Computed values

| Compound | Symmetry | Theory | Result |
|---|---|---|---|
| Nb4C3 | R3m | GGA-PBEsol | DOS within ~0.2 eV of EF 0.437 states/eV per atom |
| Al2GaYO6 | R32 | GGA-PBEsol | calculated Eg (direct) 2.669 eV |
| TaReB | Fmmm | WC | mean atomic volume 12.4 Å3/atom |
| In4ScAl3N8 | Cm | GGA-PBE | calculated density 5.293 g/cc; average nearest-neighbor distance 2.001 Å; a 22.47 Å; unit-cell edge length b 3.382 Å; c 5.949 Å; interaxial angle β in the conventional cell 104.6 deg |